First-principles data

Within r²SCAN, Hf2VCN2 [P3m1] is found to have a ΔH_f of -1.42 eV per atom.

MnMoP₂ (112̄0) [P6₃/mmc, hexagonal] (film thickness 4.8 Å) was studied in r²SCAN (remark: doubtful), where its surface energy σ equals 1.86 J m-2.